Computed values

With r²SCAN+U+rVV10, we obtain for K3Mn2Cl9 (C2/c) an electrons per atom (filled shells, K 3p) of 6.0, a band centre from the valence band top (filled shells, K 3p) of -11.94 eV, an electrons per atom (filled shells, Mn 3d) of 5.1, a band centre from the valence band top (filled shells, Mn 3d) of -3.64 eV, an electrons per atom (filled shells, Cl 3p) of 5.6 and a band centre from the valence band top (filled shells, Cl 3p) of -1.99 eV.

With r²SCAN, we obtain for Ba3RuO6 (P21/c) a shear modulus of 19.3 GPa, a Young's modulus of 54.2 GPa, a Poisson ratio of 0.41, a density of 6.06 g/cm³, a hydrostatic bulk modulus of 95.2 GPa and a universal anisotropy index of 8.7.

With r²SCAN+U, we obtain for TlMnPuBr6 (P-31c) a field gradient Vzz (Br) of -12.3 ×10²¹ V/m², a field gradient's asymmetry (Br) of 0.32, a quadrupole coupling size (Br) of 91.8 MHz and a highest NQR line (Br) of 46.7 MHz.

With r²SCAN, we obtain for InNb4O5F (P4/mmm) a field gradient Vzz (In) of -1.20 ×10²¹ V/m², a field gradient's asymmetry (In) of 0.00, a quadrupole coupling size (In) of 22.5 MHz, a highest NQR line (In) of 3.75 MHz, a field gradient Vzz (F) of 8.28 ×10²¹ V/m² and a field gradient's asymmetry (F) of 0.00.